noncrystalline SiO2 with a surface Si-CH3 concentration of 4.1 per nm², reaction HfCl4 → HfCl3* + Cl*, in-plane cell area 1.45 nm², pressure of the gas 10 Pa by transition-state theory on ωB97M-V//r2SCAN+rVV10 (remark: r2SCAN+rVV10 missed its lab check on sticking probabilities; an unconfirmed saddle; may include the release of crowding strain; one patch of a glass that a learned potential made; the slab may have a lower form; with estimated vibrations) => log10 of the net rate per site in s⁻¹ at 150 °C, ignoring competing reactions -11.8, log10 of the net rate per site in s⁻¹ at 250 °C, ignoring competing reactions -9.5, log10 of the net rate per site in s⁻¹ at 350 °C, ignoring competing reactions -7.9, log10 of the net rate per site in s⁻¹ at 450 °C, ignoring competing reactions -6.7